{"formula": "single Ni_Al defect 2.9 Å beneath the Al-terminated NiAl(100) surface", "xc": "rev-vdW-DF2", "remark": "this method missed its lab check on pure metals; the clean slab may be magnetic", "E_f(Ni_Al) referenced to solid Al and FM bulk Ni [eV]": 0.76}
{"formula": "surface reaction N2H4(ads) → 2 NH2(ads) on Mo(321) with 2.4 preadsorbed Cp ligands per nm²", "case": "simulation cell of 1.67 nm² in the surface plane", "xc": "harmonic transition-state theory on r2SCAN+rVV10//rev-vdW-DF2", "remark": "the same calculation in rev-vdW-DF2 missed its lab check on clean surfaces' barriers; the layer has a lower arrangement that the search missed", "log10 of the forward rate constant in s⁻¹ at 200 °C": 9.0, "log10 of the forward rate constant in s⁻¹ at 300 °C": 9.8, "log10 of the forward rate constant in s⁻¹ at 400 °C": 10.3}
{"formula": "Ta(NMe2)5 adsorbed on hydroxylated β-Ga2O3(010), with 5.8 terminal OH and 5.8 bridging OH per nm²", "case": "coverage 0.73 per nm², intact", "xc": "r2SCAN+rVV10", "remark": "not checked against measurements", "adsorption energy, defined as E(adsorbate/surface) − E(surface) − E(free adsorbate) [eV]": -1.16}
{"formula": "SiC(10-10)", "sg": "P63mc, hexagonal", "case": "6H polytype, 16.0 Å slab, relaxed in the 1×1 cell, a cut that shares one atomic plane's atoms between the two sides, with Si and C outermost on both sides", "xc": "r²SCAN", "remark": "may depend on the slab's thickness; on a k-mesh that may miss the band edges", "theoretical slab band gap including surface states [eV]": 0.00}
{"formula": "subsurface interstitial N under the Si-terminated MnP-type RhSi(011) surface", "case": "b shortest, c longest (b < a < c), N layer of 5.1 nm⁻², 4 per cell, least tightly bound atom in the most stable site at depth ≤ 2.15 Å, with the others still on the surface", "xc": "r2SCAN+rVV10 on rescaled rev-vdW-DF2 geometries", "remark": "the same calculation in rev-vdW-DF2 missed its lab check on pure metals; reference state: metastable, as a structure with another adatom moved lies lower", "energy relative to adsorbed N [eV]": 0.57}
{"formula": "HN(CH3)2(ads) on the mixed Ni–Si termination of NiSi(010) (unit cell edges b < a < c)", "xc": "detailed balance with unit sticking on rev-vdW-DF2", "remark": "this method missed its lab check on binding energies", "log10 k_des (s⁻¹) at 200 °C": 2.8, "log10 k_des (s⁻¹) at 300 °C": 5.3, "log10 k_des (s⁻¹) at 400 °C": 7.0}
{"formula": "aqueous cleavage of the Si-Si bond of SiH-Si at a corner of a ten-atom cage cut from silicon and capped with H, as on a (111) face (a cluster model of silicon) by water (helped by NH3)", "case": "reactants plus 3 explicit H2O, etchant conc. 1 M, direct non-adduct route", "xc": "LC-ωPBE-D3(BJ)/SMD//B3LYP-D4", "remark": "this method missed its lab check; the change with temperature is unreliable", "common logarithm of the transition-state theory (TST) rate per bond per second in 1 molar etchant at 80 °C": -3.8}
{"formula": "gaseous BCl3(thf)", "case": "name: trichloro(tetrahydrofuran)boron", "xc": "G0W0@ωB97X-D3(BJ)//ωB97X-D3(BJ)", "remark": "not checked against measurements", "electron binding energy of occupied level 22, numbered downward from the highest with degenerate levels taken together [eV]": 26.4, "electron binding energy of occupied level 23, numbered downward from the highest with degenerate levels taken together [eV]": 34.2}
{"formula": "Al3V", "sg": "I4/mmm", "case": "interstitial O next to a vacancy of Al, vacancy on the 2b Al site, D022 structure", "xc": "RPBE", "remark": "not checked against measurements; it's magnetic in only some functionals", "formation energy above that of the most favorable O site, at the Al-rich extreme where the formation energy of a native defect falls to zero [eV]": 2.96, "formation energy above that of the most favorable O site, at the V-rich extreme where the formation energy of a native defect falls to zero [eV]": 0.62, "formation energy relative to the most stable O site, at the midpoint of the chemical potential range [eV]": 1.56}
{"formula": "initially bare β-Si3N4(10-10), then modified (added HF: 6.8 per nm²)", "case": "recoil ejection of NH3 from the surface, NH3 with no covalent bonds to the surface and its N 0.69 Å below the highest atom, kicked as a whole along the outward normal with 0.4899 eV, 1.32 nm² cell, 0 K, single trajectory", "xc": "r2SCAN molecular dynamics", "remark": "may be off, as the trajectory didn't conserve energy well", "net rise of the NH3 over the first 22.3 fs [Å]": 0.51, "net rise of the NH3 over the first 47.8 fs [Å]": 1.03}
{"formula": "amorphous 3:1:2 indium-gallium-zinc oxide", "case": "O atom (bonded to 2 In, 1 Ga and 1 Zn; 2.82 Å from the defect) at interstitial H (charge -1; as a hydroxyl; nearest metals Ga at 2.3 Å, Zn at 2.5 Å, In at 2.6 Å, In at 2.8 Å and Zn at 2.8 Å)", "xc": "LAK on r2SCAN geometries", "remark": "such values missed their lab check; a learned potential made the glass; it may ionize in a larger cell; metals trap two of the electrons, and in HSE06 such forms are almost never as stable as charge +1", "¹⁷O quadrupolar coupling constant C_Q [MHz]": -1.15}
{"formula": "TiN/Al0.67Sc0.33N/TiN stack in short circuit ((0001)-oriented wurtzite film, Ti-terminated (111) electrodes)", "case": "8 cation planes thick, ordered alloy with zigzag chains of the rarer cation, rock-salt TiN strained to fit the film, single domain, with Mg in place of all the outermost cations at its top interface, polarized away from the top interface", "xc": "r2SCAN+rVV10", "remark": "not checked against measurements; the electrode is strained by up to 5.6%", "film-center-to-bulk ratio of out-of-plane polarization [%]": 101}
{"formula": "OH-terminated amorphous HfO2 (6.7 OH nm⁻²)", "case": "C atom (in CH4AlO; bonded to 3 H and Al) of the adsorbed product of the step O-AlMe2* + H2O → O-AlMe(OH)* + CH4 (earlier: AlMe3 monomer binds at O-H and loses Me as CH4), adsorbed at an areal density of 0.84/nm²", "xc": "r2SCAN+rVV10", "remark": "one small patch, and a learned potential made the glass; the product may have lower forms", "length of the C–H bond [Å]": 1.09, "length of the C–Al bond [Å]": 1.94, "vertical distance above the highest heavy atom of the adsorbate-free surface [Å]": 0.7}
{"formula": "low-density non-crystalline InGaZnO4 (mass density 5.24 g/cm³)", "case": "O atom (bonded to 2 In and 1 Zn; 2.90 Å from the defect) at an O vacancy with one H 2.5 Å away (charge -1; as H on metal; the missing O was bonded to 2 In and 2 Zn; the metals nearest to the vacant site are In at 1.7 Å, Zn at 1.8 Å, In at 2.1 Å, Zn at 2.3 Å and Ga at 3.4 Å)", "xc": "r²SCAN", "remark": "not checked against measurements; a learned potential made the glass; it may ionize in a larger cell; metals trap two of the electrons, and in HSE06 such forms are almost never as stable as charge +1; without the cell's charged background, about 0.2 eV higher per unit of positive charge; with the core hole its sign may differ", "initial-state O 1s core-level binding energy shift relative to the O average in the defect-free film [eV]": -0.21, "ΔEB(O 1s, initial state) with respect to the same site in the defect-free cell [eV]": -0.03}
{"formula": "the reaction Rh(hfac)(CO)2* + O* → Rh(CF3C(O)CC(CF3)O)(CO)2* + OH* on Rh(100)", "case": "hfac: hexafluoroacetylacetonate", "xc": "RPBE//rev-vdW-DF2", "remark": "this method puts whole depositions too far uphill", "reaction energy for separately adsorbed reactants and products [eV]": 0.11}
{"formula": "Sc/Cl co-substituted rutile TiO2 (1 Ti-site Sc and 1 O-site Cl per 16 f.u.)", "case": "lowest-energy ordering found, stress-free Cm structure, ideal rutile setting with a ≤ b, clamped single-domain response at 0 K", "xc": "r2SCAN+rVV10 with PBEsol's Born charges and ε∞", "remark": "this method missed its lab check; the rutile cell can't hold a distortion that may lower it; the cell is polar, so this may be a frozen ferroelectric's response; undoped rutile TiO2 comes out much too soft", "effective k value along c over ±1 MV/cm": 138, "ΔPc at 1 MV/cm (E ∥ c, stiffer sense) [μC/cm²]": 11.96, "U_stored (1 MV/cm, E ∥ c, stiffer polarity) [J/cm³]": 5.81, "electric polarisation induced by a 1 MV/cm field in the more polarisable sense of the c axis [μC/cm²]": 12.31, "ESD at 1 MV/cm (along c, softer polarity) [J/cm³]": 5.99}